When a rhombohedral Hf2NiPtSi2(11-20) slab in R3m (6.3 Å thin film) is calculated with HSE12s (remark: doubtful: the run may have ended in a false, metastable or unconverged electronic or spin state), the work function φ is 4.16 eV.
We ran TM on a tetragonal AgBaCuSb2(100) slab in P4/nmm (7.1 Å thin film) and found that its work function φ is 3.93 eV.
We ran HSEsol on the (100) surface of YbRu2Si2 in I4/mmm (6.2 Å film) and found that its work function φ is 4.42 eV.
When the (010) surface of In2Al in Fddd (4.8 Å film) is calculated with HSE06, the work function φ is 4.24 eV.